silicon carbide (P6₃mc), interstitial Ni at the core of the basal 90° Shockley partial dislocation with Si core atoms, 4H polytype, Burgers vector 1/3⟨1-100⟩, line along ⟨11-20⟩, glide plane (0001), core structure: glide set, with the single-period reconstruction, one defect per 12.3 Å of line
functional: r2SCAN
remark: not checked against measurements
transition level above the bulk valence band (+2/+1, at the core): 0.76 eV
transition level above the bulk valence band (+1/0, at the core): 0.88 eV
transition level above the bulk valence band (0/-1, at the core): 1.78 eV
transition level above the bulk valence band (+1/0, in the bulk): 0.23 eV

InP (F-43m), Be on In's site at the In core of the perfect 60° dislocation, Burgers vector 1/2⟨110⟩, line along ⟨110⟩, glide plane (111), core structure: glide set, with a 5/7 ring and a single period, one defect per 16.7 Å of line
functional: r2SCAN
remark: not checked against measurements; includes the potential of a charged line, which depends on the cell
transition level above the bulk valence band (+1/-1, at the core): 0.28 eV